First-principles data

Crystal, Case, Theory, Remark, Result
silicon-rich hydrogenated amorphous silicon nitride (SiN:H) with 13% H (modelled as Si52N56H16), one Ar atom, rev-vdW-DF2 on r2SCAN+rVV10 geometries, not checked against measurements; the glass is a bond-switching model, "solution energy at the lowest site (from the free gas, negative if bound, median over 5 cells) 0.04 eV"
amorphous La2Si2O7 network, one triplet O2 molecule, PBE0-D3(BJ) on r2SCAN+rVV10 geometries, not checked against measurements; a learned potential made the glass; the search can miss sites where the gas takes an electron or reacts, "solution energy at the lowest site (from the free gas, negative if bound, median over 5 cells) 0.42 eV"
amorphous TiSi2O6 network, one NO molecule, r2SCAN+rVV10, not checked against measurements; a learned potential made the glass; the search can miss sites where the gas takes an electron or reacts; in some cells counted from a lower form of the glass, "solution energy at the lowest site (from the free gas, negative if bound, median over 5 cells) -0.45 eV; solution energy at the lowest site with zero-point energy (from the free gas, negative if bound, median over 5 cells) -0.41 eV"
amorphous GeSe network, one H2 molecule, r2SCAN on r2SCAN+rVV10 geometries, not checked against measurements; a learned potential made the glass, "solution energy at the lowest site (from the free gas, negative if bound, median over 5 cells) 0.09 eV"
amorphous MgSiO3 network, one Kr atom, rev-vdW-DF2 on r2SCAN+rVV10 geometries, not checked against measurements; a learned potential made the glass; in some cells counted from a lower form of the glass, "solution energy at the lowest site (from the free gas, negative if bound, median over 5 cells) 0.84 eV"
amorphous SiOₓ with x = 1.75 (modelled as Si40O70), one N2 molecule, r2SCAN+rVV10, not checked against measurements; the glass is a bond-switching model, "solution energy at the lowest site (from the free gas, negative if bound, median over 5 cells) -0.31 eV; solution energy at the lowest site with zero-point energy (from the free gas, negative if bound, median over 5 cells) -0.29 eV"